Simulation summary

Crystal	Case	Method	Remark	Result
Ge dangling bond backed by two Si and one Ge near the interface of SiO$_2$ on relaxed Si$_{0.5}$Ge$_{0.5}$(001)	0.5 Å into the Si0.5Ge0.5 from interface 2, total charge 0, reaction: Ge-H + HF → Ge-F + H2	HSE06 + transition-state theory with a kT/h prefactor	one path at one site in one model; not checked against measurements	log10 of the zero-point-corrected forward rate per second (at 125 °C) -5.1; log10 of the zero-point-corrected forward rate per second (at 400 °C) 2.5
oxygen vacancy near the interface of silicon (001) with SiO$_2$	0.1 Å into the Si from interface 1, total charge 0, reaction: Si-Si + HF → Si-F + H-Si	HISS + transition-state theory with a kT/h prefactor	one path at one site in one model; not checked against measurements	log10 of the zero-point-corrected forward rate per second (at 125 °C) -6.3; log10 of the zero-point-corrected forward rate per second (at 400 °C) 1.8; log10 of the zero-point-corrected reverse rate per second (at 125 °C) -14.2; log10 of the zero-point-corrected reverse rate per second (at 400 °C) -2.9
O DB with two Hf back bonds near the amorphous HfO$_2$/monolayer WSe$_2$ interface	1.2 Å into the amorphous HfO2 from interface 2, total charge 0, reaction: O-H + H′2 → O-H′ + HH′	r2SCAN+rVV10 + transition-state theory with a kT/h prefactor	one path at one site in one model; an end point may not be fully relaxed; more than one step, with one saddle converged; not checked against measurements	log10 of the zero-point-corrected forward rate per second (at 125 °C) 1.3; log10 of the zero-point-corrected forward rate per second (at 400 °C) 6.3; log10 of the zero-point-corrected reverse rate per second (at 125 °C) 1.3; log10 of the zero-point-corrected reverse rate per second (at 400 °C) 6.3
a Si dangling bond (backed by three Si) near the interface of HfO2 on Si(001)	0.7 Å into the Si from interface 2, the lower (001) face of Si against HfO2, total charge 0, reaction: Si-H → bare Si + H on a nearby anion	r2SCAN + transition-state theory with a kT/h prefactor	one path at one site in one model; the same calculation in HSE06 missed its lab check	log10 of the zero-point-corrected forward rate per second (at 125 °C) -1.3; log10 of the zero-point-corrected forward rate per second (at 400 °C) 4.7; log10 of the zero-point-corrected reverse rate per second (at 125 °C) 4.6; log10 of the zero-point-corrected reverse rate per second (at 400 °C) 8.2
a Ge dangling bond (backed by three Ge) near the interface of HfO2 on Ge(001)	0.7 Å into the Ge from interface 2, the lower (001) face of Ge against HfO2, total charge 0, reaction: Ge-H → bare Ge + H in a nearby bond	r2SCAN + transition-state theory with a kT/h prefactor	one path at one site in one model; not checked against measurements	log10 of the zero-point-corrected forward rate per second (at 125 °C) -8.8; log10 of the zero-point-corrected forward rate per second (at 400 °C) 0.3; log10 of the zero-point-corrected reverse rate per second (at 125 °C) 7.1; log10 of the zero-point-corrected reverse rate per second (at 400 °C) 9.7
an O vacancy near the interface of SiO2 on the polar faces of GaN	6.1 Å into the amorphous SiO2 from interface 1, the Ga face, (0001), of GaN against SiO2, total charge 0, reaction: Si-Si + H2 → Si-H + H-Si	r2SCAN + transition-state theory with a kT/h prefactor	one path at one site in one model; may include a change elsewhere in the stack; not checked against measurements	log10 of the zero-point-corrected forward rate per second (at 125 °C) -12.9; log10 of the zero-point-corrected forward rate per second (at 400 °C) -2.1; log10 of the zero-point-corrected reverse rate per second (at 125 °C) -33.7; log10 of the zero-point-corrected reverse rate per second (at 400 °C) -14.4
N vacancy near the interface of pseudomorphic Al$_{0.25}$Ga$_{0.75}$N on GaN(0001)	0.9 Å into the GaN from interface 2, the N face, (000-1), of GaN against Al0.25Ga0.75N, total charge +2, reaction: H in the N vacancy → the vacancy + H on a nearby anion	r2SCAN + transition-state theory with a kT/h prefactor	one path at one site in one model; not checked against measurements	log10 of the zero-point-corrected forward rate per second (at 125 °C) -15.2; log10 of the zero-point-corrected forward rate per second (at 400 °C) -3.5; log10 of the zero-point-corrected reverse rate per second (at 125 °C) 5.2; log10 of the zero-point-corrected reverse rate per second (at 400 °C) 8.6
2Al+1Ga-backed N dangling-bond trap near SiO$_2$ on polar-face Al$_{0.25}$Ga$_{0.75}$N	0.8 Å into the Al0.25Ga0.75N from interface 2, the N face, (000-1), of Al0.25Ga0.75N against SiO2, total charge 0, reaction: N-H → bare N + H on a nearby anion	r2SCAN + transition-state theory with a kT/h prefactor	one path at one site in one model; not checked against measurements	log10 of the zero-point-corrected forward rate per second (at 125 °C) -0.5; log10 of the zero-point-corrected forward rate per second (at 400 °C) 5.2